Calculated properties

When FeCo<sub>3</sub>Ni<sub>3</sub>Ge (space group P4mm, #99) (uniaxial strain ∥ [100]: -1.2%) is calculated with DFT (PBEsol), the calculated bandgap energy is 0.00 eV.
When SnVSe<sub>4</sub> (space group Pc, #7) is calculated with DFT (PBE) (remark: doubtful: it includes the strain energy of another functional's geometry), the E<sub>form</sub> is -0.32 eV atom⁻¹.